First-principles data

1. rutile TiO2 (P42/mnm), Rh on Ti's site, charge 0, spin 1/2, about C2h symmetry, nucleus: Ti with 6 O at 1.92 to 1.99 Å, 3.58 Å from the atom with the most spin, mean of 4 alike: r²SCAN on HSE06 geometries (remark: hardly checked against measurements for such a metal; in a test radical the isotropic part was over 25% off the all-electron value) isotropic ⁴⁷Ti hyperfine coupling a 0.93 MHz, axial ⁴⁷Ti hyperfine coupling b (A∥ = a + 2b) -0.07 MHz